Simulation summary

Calculations on the reaction CH2CCH2* → CH2CCH* + H* on Ru(0001) with RPBE//rev-vdW-DF2 yield a reaction barrier measured from the adsorbed reactant of 0.44 eV and an apparent activation energy relative to the gas-phase reactant of -1.02 eV.
With r2SCAN+rVV10//rev-vdW-DF2, we obtain for the reaction NH2* → NH* + H* on Mo(110) precovered with 7.1 NH per nm² (1.12 nm² cell) (remark: the same calculation in rev-vdW-DF2 missed its lab check on clean surfaces' barriers; the layer has a lower arrangement that the search missed; the barrier may be too high, as the path starts above the reactants' lowest state; the layer rearranges into a lower form than its reference; the search may have missed a lower arrangement of the layer) a reaction barrier measured from the adsorbed reactant of 0.70 eV and a change in transition-state energy from the clean surface, with both energies relative to the gas of 0.43 eV.
With RPBE//rev-vdW-DF2, we obtain for CHC(CH)CH* → CHCCH* + CH* on hex. MoSi2(10-11) (Si-term.) (remark: the surface itself rearranges) a reaction barrier measured from the adsorbed reactant of 1.38 eV.
With r2SCAN+rVV10//rev-vdW-DF2, we obtain for the decomposition of surface-bound CH3CHO to surface-bound CH3CO and hydrogen adatom on Rh(111) (remark: the same calculation in rev-vdW-DF2 missed its lab check; the saddle is mainly another motion than the bond's breaking; the slab's lower magnetic state isn't used) a reaction barrier measured from the adsorbed reactant of 0.27 eV and an apparent activation energy relative to the gas-phase reactant of -1.01 eV.
With rev-vdW-DF2, we obtain for the reaction SiF2I* → SiF2* + I* on Si-terminated C54-TiSi2(111) (remark: this method missed its lab check) a reaction barrier measured from the adsorbed reactant of 0.10 eV.
Calculations on the elementary step *OH → *H + *O on Ir(111) with RPBE//rev-vdW-DF2 yield a reaction barrier measured from the adsorbed reactant of 0.97 eV.
With RPBE//rev-vdW-DF2, we obtain for the reaction H2O* → OH* + H* on Si-terminated CoSi2(111) precovered with 5.4 SiCl per nm² (1.12 nm² cell) a reaction barrier measured from the adsorbed reactant of 0.47 eV, a reverse E_a relative to isolated adsorbed products of 0.87 eV and a change in transition-state energy from the clean surface, with both energies relative to the gas of -0.01 eV.
With RPBE//rev-vdW-DF2, we obtain for the decomposition CH3* → CH2* + H* over Si-terminated PtSi(011), indexed with b < a < c a reaction barrier measured from the adsorbed reactant of 2.07 eV.
With rev-vdW-DF2, we obtain for the reaction Ti(CH3NCH2)(N(CH3)2)Cl2* → Ti(N(CH3)2)Cl2* + CH3NCH2* on N/Ti-terminated TiN(100) (remark: this method missed its lab check) a reaction barrier measured from the adsorbed reactant of 1.12 eV.
Calculations on SiBr2I(ads) → SiBrI(ads) + Br(ads) on HfSi(210) (Si termination, b < c < a setting) with optB88-vdW//rev-vdW-DF2 (remark: the same calculation in rev-vdW-DF2 missed its lab check) yield a reaction barrier measured from the adsorbed reactant of 0.06 eV.
Calculations on the elementary step SiH2I2* → SiHI2* + H* on the Ni-terminated (100) surface of δ-Ni2Si (axes b < a < c) with RPBE//rev-vdW-DF2 (remark: an adsorbate has partly split; it probably has a faster way to split; the top lies below the separated reactants or products) yield a reaction barrier measured from the adsorbed reactant of -0.07 eV.
Calculations on the elementary step CH3CH* → CH3* + CH* on CoAl(110) with mixed Al/Co termination with r2SCAN+rVV10//rev-vdW-DF2 (remark: the same calculation in rev-vdW-DF2 missed its lab check; the slab's lower magnetic state isn't used) yield a reaction barrier measured from the adsorbed reactant of 1.27 eV.